According to HSE, a magnesium-for-silicon substitution neighboring a titanium-for-silicon substitution (Mg_Si–Ti_Si) in β-silicon nitride (charge -1, spin 1/2, about C1 symmetry, nucleus: Si with 4 N at 1.72 to 1.74 Å, 1.74 Å from the atom with the most spin, the higher in isotropic coupling's size of 2 such) (remark: the isotropic part lacks core polarization) has a smallest-magnitude principal value of the ²⁹Si hyperfine tensor of 28.5 MHz, a ²⁹Si principal hyperfine coupling constant (intermediate in magnitude) of 28.8 MHz and a ²⁹Si A-tensor eigenvalue of greatest magnitude of 29.4 MHz.
At the rev-vdW-DF2 level, SiH2Cl2* → SiH2Cl* + Cl* on Si-terminated Mo3Si(110) with 8.9 Si/nm² preadsorbed (1.35 nm² surface supercell) shows a Cl-Si separation at the saddle point for the dissociating bond of 2.35 Å, an abs(ν_imag) at the TS, rigid slab of 124 cm⁻¹, a net atomic Bader charges summed over the adsorbate in the transition state of -0.23 e and a ZPE correction to the forward barrier of -0.03 eV.
According to r²SCAN, diffusion of the interstitial F along the Σ5 (310)[001] symmetric tilt grain boundary in fluorite NiSi2 (remark: not checked against measurements) has a [001] migration barrier of 2.01 eV, a [1-30] migration barrier of 2.01 eV, a migration barrier along the easiest direction, referenced to bulk of 1.03 eV and a migration barrier in the easiest direction minus the bulk's, plus the segregation energy of -1.36 eV.
At the HSE06 ΔSCF on r2SCAN+rVV10 geometries level, a C atom (bonded to 2 H, C and Al; one of 3 alike) of intact adsorbed Al(iBu)3 on hydroxylated α-Al2O3(0001) slab carrying 15.3 bridging OH groups per square nanometer of surface (surface coverage 0.73 nm⁻²) (remark: its lab check passed, but had no case like this) shows a C 1s core ionization energy (relative to the vacuum level of the surface with no adsorbate, calibrated using one experimental peak) of 287.32 eV.
At the RPBE on rescaled r2SCAN geometries level, one N atom captured by the Al monovacancy in vanadium aluminum carbide (V2AlC) (space group P6_3/mmc) (vacancy creation plus N insertion beside 2 Al and 2 V, NH3 dissociating to supply N and give off H2, removed Al at the pure element's chemical potential) (remark: not checked against measurements) shows an energy of solution ΔE_sol (ZPE not included) of 3.04 eV and an energy of dissolution (r2SCAN ZPVE included) of 2.62 eV.
At the GGA-PBEsol level, Al at the Σ3 (112)[1-10] symmetric tilt grain boundary in bcc W (one solute atom per 0.74 nm²) (remark: the same calculation in r2SCAN missed its lab check) shows a segregation energy at the preferred site with respect to the substitutional position in bulk W (negative = exothermic) of -0.12 eV.
At the HSE06//r2SCAN+rVV10 level, one adsorbed S atom on the bare (10-10) surface of GaN (remark: the same calculation in r2SCAN+rVV10 missed its lab check on barriers; assumes that the spin changes freely along the path) shows an Ed (hopping, easiest direction) of 1.524 eV and a hopping diffusion barrier E_hop along the next-easiest direction after the easiest of 1.556 eV.
According to r2SCAN on r2SCAN+rVV10 geometries, Hf-substituted 2H-MoS2 (P63/mmc, 4.17% of Mo replaced, N_Hf = 7.7×10²⁰ cm⁻³) (neutral dopants periodically arranged in the layered bulk, cell fixed to the undoped r2SCAN+rVV10 one, spin-orbit interaction omitted) (remark: not checked against measurements; its carriers just fill a band of the ordered array, and might be free in a random alloy) has a computed bandgap shift upon doping, measured between the host-like band edges of -0.075 eV.
According to RPBE ΔSCF on r2SCAN+rVV10 geometries, a C atom (in CH3; bonded to 3 H, and to Si of the surface) of reacted Pt(MeCp)Me3 (split into C2H6Pt (on Ni and Si), C6H7 (on Ni and Si) and CH3 (on Si)) on clean NiSi(010) surface (indexed in Pnma with b as the shortest axis) (surface coverage 0.89 nm⁻²) (remark: its lab check passed, but had no case like this; the thin slab distorts; the surface is metastable, as it has a lower form; other products may be lower) has a BE(C 1s) relative to the Fermi edge with single-line experimental calibration of 283.63 eV.
According to transition-state theory with Eckart tunneling on PW6B95-D3(BJ)//ωB97X-D3(BJ), the gas-phase abstraction pathway from Zn(C2H5)2 + NH2 to Zn(C2H4)(C2H5) + NH3 (remark: overstated, as the saddle lies below the reactants) has a base-10 logarithm of the limiting high-pressure rate constant k∞ in cm³ molecule⁻¹ s⁻¹ at 100 °C of -9.8, a base-10 logarithm of the limiting high-pressure rate constant k∞ in cm³ molecule⁻¹ s⁻¹ at 200 °C of -10.5, a base-10 logarithm of the limiting high-pressure rate constant k∞ in cm³ molecule⁻¹ s⁻¹ at 300 °C of -10.9 and a base-10 logarithm of the limiting high-pressure rate constant k∞ in cm³ molecule⁻¹ s⁻¹ at 400 °C of -11.2.
At the LDA on r2SCAN+rVV10 geometries level, a shorted Hf0.5Zr0.5O2-based FeCAP (Pca21 phase, (111) orientation) with Ir(111) electrodes (6 cation planes thick, ordered alloy, fcc Ir strained to fit the film, abrupt single-domain model, polarization counted from cubic fluorite, polarized from bottom to top, with one O vacancy just under cation plane 2 from the bottom (by its place in the cubic fluorite), on a site that is fourfold in the bulk, one per 45 Å², neutral cell) (remark: not checked against measurements; includes a local reversal of the film's polarization) shows an uncorrected E_vac relative to O2 at 0 K of 4.43 eV.
According to r2SCAN ΔSCF on r2SCAN+rVV10 geometries, a C atom (in C4H10Ga; bonded to 2 H, C and Ga; one of 2 alike) of reacted GaEt3 (split into C4H10Ga (on As) and C2H5 (on Ga)) on bare GaAs(110) (coverage 0.74 per nm²) (remark: not checked against measurements; other products may be lower) has a ΔBE(C 1s) relative to C bonded to 2 H, C and Ga in gaseous GaEt3 of -0.65 eV, an initial-state contribution to the C 1s core-level shift relative to C bonded to 2 H, C and Ga in gas-phase GaEt3 of 0.98 eV and a final-state (screening) part of the C 1s shift (relative to C bonded to 2 H, C and Ga in gaseous GaEt3) of -1.63 eV.
According to r2SCAN+rVV10//rev-vdW-DF2, the reaction Rh(C2H4)2(acac)* → Rh(C2H4)2* + acac* on Rh(211) precovered with 11.2 B per nm² (1.78 nm² cell, acac: acetylacetonate) (remark: the same calculation in rev-vdW-DF2 missed its lab check on clean surfaces' barriers; the slab's lower magnetic state isn't used) has an Ea from the adsorbed reactant of 0.49 eV.
According to rev-vdW-DF2, an ordered monolayer of the phosphonic acid C10H6F17O3P (R-PO(OH)2 → RPO3H* + ½ H2, R = 1H,1H,2H,2H-perfluorodecyl) on bare Cu(110) (2.79 molecules per nm², 1 per cell) (remark: this kind of calculation missed its lab check) has a z_max(molecules) − z_max(uncoated surface), excluding H atoms of 12.8 Å.
At the HSE level, interstitial O near the interface of HfO2/SiO2 on Si(001) (0.6 Å into Si from interface 1, upper Si(001)/SiO2 interface, 2 Si bonds at q = 0, 2 Si bonds at q = -2) (remark: one site in one model; one charge is only metastable; its rebonding leaves an atom further out short of a bond; not converged with the cell's size; its depth differs with its charge; this method missed its lab check) shows an Et − Ev (-1/-2), Si of 1.25 eV, an EC − Et (-1/-2, Si) of -0.12 eV, a (-1/-2) charge transition level above the VBM of amorphous SiO2 of 5.11 eV, an E_CBM(a-SiO2) − ε(-1/-2) of 2.37 eV, a (-1/-2) charge transition level above the VBM of amorphous HfO2 of 4.45 eV and an E_CBM(a-HfO2) − ε(-1/-2) of 1.11 eV.
At the PBE0-D3(BJ)/SMD//B3LYP-D4 with no outer waters level, the aqueous conversion of [Ba(C6H5O2)(H2O)8]⁺ (capped square antiprismatic, singlet, ligand bound by 1 phenolic O, protonated at phenolic O) to [Ba(C6H5O2)(H2O)6]⁺ (pentagonal bipyramidal, singlet, ligand bound by 1 phenolic O, protonated at phenolic O) (balanced by liquid water; ligand, in any protonation state: catecholate) (remark: not checked against measurements) shows a ΔG°(25 °C) of -6.4 kJ mol⁻¹.
According to rev-vdW-DF2, the reaction SiH3CH3* → SiH2CH3* + H* on Co/Si-terminated CoSi(100) precovered with 6.8 CH3 per nm² (1.17 nm² cell) (remark: this method missed its lab check on clean surfaces' barriers; the layer rearranges into a higher form than its reference, and a lower one may exist; any barrier to entering the layer is left out) has a transition-state energy relative to the gas-phase reactant of -0.26 eV.
At the HSE level, a substitutional zinc impurity neighboring the lithium interstitial (Zn_Si–Li_i) in diamond cubic silicon (space group Fd-3m) (charge 0, spin 1/2, about C1 symmetry, nucleus: Si with 3 Si at 2.33 to 2.37 Å, 1 Zn at 2.45 Å and 1 Li at 2.65 Å, 3.85 Å from the atom with the most spin) (remark: probably depends on the cell's size; the isotropic part lacks core polarization) shows a ²⁹Si Fermi contact term of -39.6 MHz and an axial spin-dipolar term b of the ²⁹Si A-tensor (A∥ = a_iso + 2b) of -14.2 MHz.
According to optB88-vdW//rev-vdW-DF2, the reaction Ni(dmap)2* + H* → Ni(dmap)* + Hdmap* on Al-terminated NiAl(100) (Hdmap: 1-dimethylamino-2-propanol, dmap: 1-dimethylamino-2-propoxide) (remark: this method puts whole depositions too far uphill; a bond is so stretched that an adsorbate may be little more than its pieces) has a reaction energy relative to isolated adsorbed species, without coadsorbate interactions of 0.97 eV.
According to r2SCAN molecular dynamics, the recoil ejection of SiCl from the surface of H-capped Si0.5Ge0.5(100)-(2×1) surface (one H per dimer atom) in which 1.6 H per nm² have been exchanged for Cl (single trajectory, recoil energy 8.05 eV, whole SiCl group kicked along the outward surface normal, 3 Si–Ge bonds to the surface, group's Si atom 1.94 Å below the topmost atom, 1.22 nm² cell, 0 K) has a normal kinetic energy of SiCl at 128.97 fs of 0.75 eV and a normal kinetic energy of SiCl at 166.37 fs of 0.49 eV.
According to r2SCAN + one-dimensional multiphonon theory with HSE06 coupling, an yttrium-for-hafnium substitution neighboring an oxygen vacancy (Y_Hf–V_O) in monoclinic hafnia (space group P2_1/c) (3-fold Hf-coordinated O site, mean distance 2.08 Å, total magnetic moment 0 μB for q = -1 and 1 μB for q = -2) (remark: the pair isn't bound at some charges; one charge would lose its carrier to a band; such values missed their lab check badly, and real capture can be far faster) has an electron capture cross section by direct multiphonon emission at 300 K for the defect in charge state -1 of 6.4e-21 cm².
At the r2SCAN+rVV10 level, the reaction H(surface) + 1/2 Cl2(g) → Cl(surface) + 1/2 H2(g) on diamond(100)-(2×1), with one H on each dimer atom, after replacing 1.0 H per nm² by Cl (1.01 nm² cell) (remark: this method missed its lab check on metals) shows a mean energy of reaction for building up this coverage from zero of -0.39 eV.
According to r2SCAN+rVV10 on rescaled rev-vdW-DF2 geometries, H diffusing outward at the Pt(111) surface (H_sub → H_ads between lowest-energy sites, starting depth ≤ 2.15 Å, weakest-bound of 5 adatoms per cell (10.6 nm⁻²), the rest coadsorbed) (remark: not checked against measurements) has an overall electronic energy barrier (w/o ZPVE) of 0.16 eV.
At the r2SCAN+rVV10 on rescaled rev-vdW-DF2 geometries level, substitutional Hf at a site 0.7 Å below the Mo(111) surface (remark: the same calculation in rev-vdW-DF2 missed its lab check on pure metals) shows a substitutional energy of Hf at the Mo site (μ_Hf and μ_Mo from the pure solids) of -0.19 eV and an impurity segregation energy, E(this site) − E(same site type 5.2 Å deep) of -0.06 eV.
According to rev-vdW-DF2, cleavage of AlHF* into AlH* + F* on a D0₂₃ ZrAl3(110) slab terminated by Al (remark: this method puts whole depositions too far uphill) has a reaction energy relative to isolated adsorbed species, without coadsorbate interactions of 0.13 eV.
According to DD-PBE0 on HSE06 geometries, a platinum-for-indium substitution (Pt_In) in zincblende indium phosphide (space group F-43m) (charge +1, spin 1, about Cs symmetry, nucleus: P with 1 Pt at 2.32 Å and 3 In at 2.61 to 2.64 Å, 2.32 Å from the atom with the most spin) (remark: the ground state is unsure; rough, as it's sensitive to the k-mesh; the isotropic part lacks core polarization) has a ³¹P Fermi contact hyperfine constant of 14.2 MHz and a ³¹P anisotropic hyperfine coupling constant b (A∥ = a + 2b) of -9.04 MHz.
According to ωB97X-D3(BJ), the entrance-channel complex of the gas-phase HfH2F2 + BH3 → HfH3F + BH2F exchange reaction (2S+1 = 1) has a B–F separation for the bond created by the reaction of 3.56 Å and a Mayer bond order of the B–F bond formed in the reaction of 0.00.
At the HSE06+D3(BJ) level, an O vacancy near the interface between amorphous Al2O3 and monolayer MoS2, Al2O3 on top (d = 5.3 Å from interface 2 into a-Al2O3, local coordination 3 × Al) (remark: one site in one model) shows a net spin magnetic moment in charge state +1 of 1 μB, a minimum aluminum–aluminum separation across the vacancy in the +1 charge state of 3.02 Å and a Hirshfeld spin moment of the Al atom carrying the most spin, charge state +1 of 0.23 μB.
At the r²SCAN level, an In atom (bonded to 6 O; 3.11 Å from the defect) at interstitial H (charge -1; as a hydroxyl; nearest metals Zn at 2.4 Å, In at 2.5 Å, Zn at 2.7 Å, In at 2.8 Å and In at 3.0 Å) in a-In–Ga–Zn–O with cation ratio In:Ga:Zn = 4:1:1 (remark: such values missed their lab check, which had only other elements; a learned potential made the glass; it may ionize in a larger cell; metals trap two of the electrons, and in HSE06 such forms are almost never as stable as charge +1) shows an indium-115 quadrupolar coupling C_Q of -206 MHz and a ηQ of 0.03.
According to HSE, Na on Zn's site next to S on O's site in wurtzite ZnO (space group P63mc) (in its lowest form at each charge) (remark: the pair may not be bound; not checked against measurements) has a ΔE_form at ε_vol = -1.5% (hydrostatic), q = -1, EF at VBM of 212 meV, a ΔE_form at ε_vol = +1.5% (hydrostatic), q = -1, EF at VBM of -212 meV, a strain-induced shift in formation energy under -2% in-plane biaxial strain on (001), q = -1, EF = E_VBM of 338 meV, a strain-induced shift in formation energy under +2% in-plane biaxial strain on (001), q = -1, EF = E_VBM of -379 meV, a change in defect formation energy at -1% strain under uniaxial stress along [100] for charge state -1, most favorable orientation, Fermi level at the VBM of 30 meV and a change in defect formation energy at +1% strain under uniaxial stress along [100] for charge state -1, most favorable orientation, Fermi level at the VBM of -68 meV.
At the r2SCAN with a full core hole level, an O atom (neighbours Zn at 1.86 Å (which has 3 O), Ga at 1.87 Å (4 O), Ga at 1.97 Å (4 O); 2.21 Å from the defect) at an O vacancy (charge +2; the missing O was bonded to 1 Ga and 3 Zn; nearest metals Ga at 2.1 Å, Zn at 2.2 Å, Zn at 2.4 Å, Zn at 3.1 Å and Zn at 3.1 Å) in amorphous Ga-Zn-O with Ga:Zn = 1:2 (broadening of 1 eV, energy axis shifted so the ZnO peak matches experiment) (remark: not checked against measurements; a learned potential made the glass) shows a peak absorption cross section at the oxygen K edge (1st peak out of 3) of 1.22 Mb, an O K-edge XANES peak height (absolute cross section, 2nd of 3 peaks) of 1.01 Mb and an O K-edge absorption cross section at the 3rd of 3 peaks of 0.47 Mb.
At the RPBE//r2SCAN+rVV10 level, the reaction Zr(NMe2)4 → Zr(NMe2)3* + NMe2* (dissociative adsorption) on bare monoclinic ZrO2(-111) (1.33 nm² cell) (remark: r2SCAN+rVV10 missed its lab check on barriers; a higher saddle may lie on the way; a lower path may exist; other bonds change too; the saddle covers only a later part of the step; the saddle covers only part of the step) shows a reverse barrier height of 0.45 eV.